Calculations on hexagonal BaCuP (P-6m2) with r2SCAN yield an average net Bader charge per Ba atom of 1.29 e, an average net Bader charge per Cu atom of -0.01 e and an average net Bader charge per P atom of -1.28 e.